Computed values

* hydroxylated (-111) surface of monoclinic HfO2 with 2.3 terminal and 2.3 bridging OH groups per nm², surface Hf atom (bonded to 6 O, and to O of the adsorbate; 1.9 Å below the adsorbate-free surface's top heavy atom; one of 4 alike) beside intact adsorbed Cr(CO)6, adsorbed at a surface density of 0.76 × 10¹⁴ per cm²: PBEsol ΔSCF on r2SCAN+rVV10 geometries (remark: its lab check passed, but had no case like this; a bond of the surface opens; less sure, as electrons probably drifted into a level that the hole pulls down; less sure for a transition metal in a compound) Hf 4f7/2 chemical shift referenced to the substrate's own Hf 4f7/2 line 0.09 eV